First-principles data

Formula	Space group	System	Functional	Result
rhombohedral CuGe₄S₂Se₃	R3m, No. 160	-	PBEsol	frequency of the lowest Γ-point optical mode (negative values denote imaginary frequencies) 26.26 cm-1
trigonal BiSrCsBr₆	P312, No. 149	-	PBEsol	frequency of the lowest Γ-point optical mode (negative values denote imaginary frequencies) 12.25 cm-1; mean high-frequency relative permittivity 3.120; n_avg (long-wavelength limit, mean over directions) 1.766; signed birefringence (n_ε − n_ω) -0.105
monoclinic AsSeCl	C2/m, No. 12	at 1 GPa	r²SCAN+D3(BJ)	frequency of the lowest Γ-point optical mode (negative values denote imaginary frequencies) 61.64 cm-1
rhombohedral AuCsBr₆	R3̄, No. 148	-	r2SCAN	frequency of the lowest Γ-point optical mode (negative values denote imaginary frequencies) 36.67 cm-1
Zn2GaAl	C2/m	-	PBEsol	frequency of the lowest Γ-point optical mode (negative values denote imaginary frequencies) 66.17 cm-1
rhombohedral BiCsTe₂	R3̄m, No. 166	-	LDA	frequency of the lowest Γ-point optical mode (negative values denote imaginary frequencies) 49.64 cm-1
vacancy-ordered double perovskite Cs2ZrBr6	Fm-3m	-	PBEsol	frequency of the lowest Γ-point optical mode (negative values denote imaginary frequencies) 28.52 cm-1; mean high-frequency relative permittivity 3.642; n_avg (long-wavelength limit, mean over directions) 1.908; signed birefringence (n_ε − n_ω) 0.000
cubic AgBa₄	Pm3̄m, No. 221	-	vdW-DF-C09	frequency of the lowest Γ-point optical mode (negative values denote imaginary frequencies) 28.19 cm-1
cubic NiTa₃	Pm3̄n, No. 223	-	HISS	frequency of the lowest Γ-point optical mode (negative values denote imaginary frequencies) 92.79 cm-1
rhombohedral Hg₄SSeTe₂	R3̄m, No. 166	at 1.5 GPa	r2SCAN	frequency of the lowest Γ-point optical mode (negative values denote imaginary frequencies) -79.74 cm-1
monoclinic NiCaBa	P2₁/m, No. 11	-1% uniaxial strain along [100]	GAM	frequency of the lowest Γ-point optical mode (negative values denote imaginary frequencies) 53.03 cm-1
trigonal Ga₂In₂STe₃	P3m1, No. 156	+1.5% biaxial strain in the (0001) plane	r²SCAN+D3(BJ)	frequency of the lowest Γ-point optical mode (negative values denote imaginary frequencies) 17.32 cm-1
Zn5Cu4	I4/mmm	-	PBEsol	frequency of the lowest Γ-point optical mode (negative values denote imaginary frequencies) 99.66 cm-1
hexagonal ZrO	-	+1.8% shear strain between [0001] and [1-100]	r2SCAN	frequency of the lowest Γ-point optical mode (negative values denote imaginary frequencies) 189.7 cm-1
orthorhombic CaSr₂BaSe₄	Cmmm, No. 65	+1.5% biaxial strain in the (010) plane	r2SCAN	frequency of the lowest Γ-point optical mode (negative values denote imaginary frequencies) 64.85 cm-1; mean high-frequency relative permittivity 4.793; n_avg (long-wavelength limit, mean over directions) 2.189
MoV2S6	R-3	+2.4% uniaxial strain along [11-20], other dimensions held	r²SCAN+rVV10	frequency of the lowest Γ-point optical mode (negative values denote imaginary frequencies) -79.54 cm-1
ScHfMo4	F-43m	at 5 GPa	PBEsol	frequency of the lowest Γ-point optical mode (negative values denote imaginary frequencies) 144.5 cm-1
cubic Ca₃SiO₅	P4̄3m, No. 215	-	HSE06	frequency of the lowest Γ-point optical mode (negative values denote imaginary frequencies) 148.6 cm-1
monoclinic MoP₂	C2/m, No. 12	at 6 GPa	SevenNet-l3i5 (machine-learned potential)	frequency of the lowest Γ-point optical mode (negative values denote imaginary frequencies) 113.0 cm-1
rhombohedral SnPb₂Cd₂S₅	R3m, No. 160	-	r2SCAN	frequency of the lowest Γ-point optical mode (negative values denote imaginary frequencies) 33.26 cm-1
rhombohedral Al₄P₃As	R3m, No. 160	at 2 GPa	r2SCAN	frequency of the lowest Γ-point optical mode (negative values denote imaginary frequencies) 73.65 cm-1; average κ_L at 300 K 59.24 W/m-K; κ_lat ⊥ c at 300 K 70.75 W/m-K; directionally averaged lattice thermal conductivity at 300 K without isotope scattering 59.24 W/m-K
RaSr2Se3	P-3m1	-	PBEsol	frequency of the lowest Γ-point optical mode (negative values denote imaginary frequencies) 58.45 cm-1; mean high-frequency relative permittivity 5.441; n_avg (long-wavelength limit, mean over directions) 2.333; signed birefringence (n_ε − n_ω) 0.018
orthorhombic Sb₂Se₃	Pnma, No. 62	-	HSE06+D3	frequency of the lowest Γ-point optical mode (negative values denote imaginary frequencies) 15.09 cm-1
tetragonal ZnFe₆Ge	P4/mmm, No. 123	-1.6% biaxial strain in the (001) plane	SevenNet-0 (machine-learned potential)	frequency of the lowest Γ-point optical mode (negative values denote imaginary frequencies) 75.97 cm-1